Calculated properties

Calculations on a two-dimensional (2D) nanosheet of ordered NbMoS1.5Se2.5 in Cm (layer count 2) with r2SCAN+D3(BJ) yield a mean distance to the nearest neighbour of 2.483 Å, a height between the outermost atoms of 9.745 Å and a mean spacing of the layers of 6.297 Å.
Calculations on the (10-10) surface plane of La3Au2Ag3 in P-62m (12.9 Å thin film) with DFT-r2SCAN yield a mean distance to the nearest neighbour of 2.928 Å, a distance between the film's outermost nuclei of 11.39 Å and a shortest distance between two atoms of 2.762 Å.
With DFT-r2SCAN, we obtain for the (001) surface plane of W4Mo3 in C2/m (5.2 Å thin film) a mean distance to the nearest neighbour of 2.571 Å, a distance between the film's outermost nuclei of 4.122 Å and a shortest distance between two atoms of 2.563 Å.
With DFT-PBEsol, we obtain for the (111) surface plane of CmO2 in Fm-3m (9.3 Å thin film) a mean distance to the nearest neighbour of 2.299 Å, a distance between the film's outermost nuclei of 7.659 Å and a shortest distance between two atoms of 2.279 Å.